Simulation summary

acetylacetonate release Rh(C₂H₄)(acac)* → Rh(C₂H₄)* + acac* on rhodium (100), acac: acetylacetonate by rev-vdW-DF2 => d(Rh–O) at the transition state for the bond being cleaved 2.85 Å, ν‡ (magnitude of the imaginary frequency, fixed slab) 51 cm⁻¹, Q_ads^TS (Bader, net) -0.70 e, zero-point vibrational energy correction to the forward reaction barrier -0.03 eV